r2SCAN+U predicts that GaNi$_2$SbO$_6$ (space group R3, no. 146) has a shear modulus of 94.8 GPa, a Young's modulus of 246 GPa, a Poisson's ratio of 0.30, a theoretical density of 6.52 g/cm^3, a bulk modulus of 202 GPa and a universal anisotropic index of 0.11.